Computed values

Eu2SiO3Cl2 in I4/m, calculated at 300 K by r2SCAN => lattice thermal conductivity 0.77 W m⁻¹ K⁻¹, κ_L (isotopically pure) 0.77 W m⁻¹ K⁻¹, phonon thermal conductivity for a grain size of 100 nm 0.67 W m⁻¹ K⁻¹, phonon thermal diffusivity 0.43 mm²/s, C_V 1.81 MJ/(m³ K), anharmonic linewidth/frequency (heat-capacity-weighted, %) 4.3
NaCl-type TmN, calculated at 600 K by r2SCAN => lattice thermal conductivity 12 W m⁻¹ K⁻¹, κ_L (isotopically pure) 12 W m⁻¹ K⁻¹, phonon thermal conductivity for a grain size of 100 nm 8.7 W m⁻¹ K⁻¹, phonon thermal diffusivity 4.0 mm²/s, C_V 2.88 MJ/(m³ K), anharmonic linewidth/frequency (heat-capacity-weighted, %) 3.4
GeVO4 in Cmmm, at 300 K by r2SCAN+U => a-axis lattice thermal conductivity 23 W m⁻¹ K⁻¹, b-axis lattice thermal conductivity 26 W m⁻¹ K⁻¹, κ_L,c 36 W m⁻¹ K⁻¹
ordered Rb0.5K0.5HgAs in P-3m1, calculated at 300 K by r2SCAN+rVV10 (remark: metallic, and in good metals electrons carry most of the heat; the lattice part leaves out scattering by electrons, so may be too high) => lattice thermal conductivity 1.3 W m⁻¹ K⁻¹, κ_L (isotopically pure) 1.3 W m⁻¹ K⁻¹, phonon thermal conductivity for a grain size of 100 nm 0.99 W m⁻¹ K⁻¹, phonon thermal diffusivity 0.99 mm²/s, C_V 1.34 MJ/(m³ K), anharmonic linewidth/frequency (heat-capacity-weighted, %) 3.3
Sr2SiTe2Se2 in P21/m, at 300 K by r2SCAN+rVV10 => lattice thermal conductivity 0.60 W m⁻¹ K⁻¹, κ_L (isotopically pure) 0.61 W m⁻¹ K⁻¹, phonon thermal conductivity for a grain size of 100 nm 0.53 W m⁻¹ K⁻¹, phonon thermal diffusivity 0.46 mm²/s, C_V 1.30 MJ/(m³ K), anharmonic linewidth/frequency (heat-capacity-weighted, %) 5.6
Ir4Sr11O24 in I41/a, calculated at 300 K by r2SCAN => a-axis lattice thermal conductivity 1.1 W m⁻¹ K⁻¹, b-axis lattice thermal conductivity 1.1 W m⁻¹ K⁻¹, κ_L,c 0.98 W m⁻¹ K⁻¹
Ga2ZnGeN4 in I-42m, calculated at 600 K by r2SCAN => lattice thermal conductivity 37 W m⁻¹ K⁻¹, κ_L (isotopically pure) 38 W m⁻¹ K⁻¹, phonon thermal conductivity for a grain size of 100 nm 17 W m⁻¹ K⁻¹, phonon thermal diffusivity 11 mm²/s, C_V 3.30 MJ/(m³ K), anharmonic linewidth/frequency (heat-capacity-weighted, %) 0.92
CuCoGeS4 in Imma, at 600 K by r2SCAN => lattice thermal conductivity 5.6 W m⁻¹ K⁻¹, κ_L (isotopically pure) 5.6 W m⁻¹ K⁻¹, phonon thermal conductivity for a grain size of 100 nm 3.3 W m⁻¹ K⁻¹, phonon thermal diffusivity 2.3 mm²/s, C_V 2.45 MJ/(m³ K), anharmonic linewidth/frequency (heat-capacity-weighted, %) 2.3